DFT results

compound & symmetry & system & method & remark & result \\
\hline
Ag4Cd6In7Li3S20 & I-4 & - & r2SCAN+rVV10 & - & K0 53 GPa \\
GaMn2Ni3 & P63/mmc & (20-21) surface & r2SCAN & - & surface energy γ 1.96 J/m² \\
As2Mg2Sr3Te2 & R-3m & - & r2SCAN+rVV10 & - & D_calc 4.41 g/cc; E_hull (compound itself excluded from the hull) 19 meV per atom; cohesive energy of the solid 3.82 eV atom⁻¹ \\
InS3Y & Pnma & (121) surface & r2SCAN & - & surface energy γ 0.54 J/m² \\
Ga9Ge2BiAs6 & C2 & - & r2SCAN & - & formation energy -0.24 eV atom⁻¹ \\
Pt3Te2 & R32 & - & r2SCAN & - & V/N 21.3 Å^3/atom \\
Al3Mo4O20U & P-1 & - & r2SCAN & - & D_calc 4.04 g/cc; E_hull (compound itself excluded from the hull) 117 meV per atom; cohesive energy of the solid 5.85 eV atom⁻¹ \\
BiCa2I & C2/c & - & r2SCAN+rVV10 & - & G-modulus 18 GPa; elastic modulus 45 GPa \\
Be4O7SnSr & P63mc & - & r2SCAN+rVV10 & without LO-TO splitting & highest phonon wavenumber at q = 0 (without LO–TO splitting) 964 cm⁻¹ \\
CaTiN2 & Pmmn & - & r2SCAN & - & net spin moment 0.00 Bohr magnetons per atom \\
Ag12Ge6OS12 & P1 & interstitial H & r2SCAN, against HSE06's band edges & - & defect donor level below the conduction band edge 0.82 eV; EA − EV 1.29 eV; deepest defect level measured from the nearest band edge 0.82 eV; formation energy of H_i⁺ at the VBM relative to H2 gas 0.28 eV \\
Ni15Pr2 & R-3m & - & r2SCAN & - & V/N 12.7 Å^3/atom \\